* monoclinic Cu4V (C2/m, No. 12): r²SCAN (remark: not the ground state) formation energy from the elements 0.1 eV per atom
* trigonal CsF6LiPd (P312, No. 149): r²SCAN formation energy from the elements -2.3 eV per atom
* CdHgS2 (I-42d): r²SCAN formation energy from the elements -0.5 eV per atom
* orthorhombic Cl8CuPdSr2 (Fmmm, No. 69): TM (remark: not the ground state) formation energy from the elements -1.6 eV per atom
* tetragonal Mg2PdTi2 (I4/mmm, No. 139): SCAN (remark: doubtful: it includes the strain energy of another functional's geometry) formation energy from the elements -0.1 eV per atom
* LiAlSnS4 (I-4): r²SCAN formation energy from the elements -1.0 eV per atom
* KFeF6 (R-3m): GGA-PBEsol formation energy from the elements -2.2 eV per atom
* tetragonal EuIn2Mg6 (P4/mmm, No. 123): GGA-PBEsol formation energy from the elements -0.2 eV per atom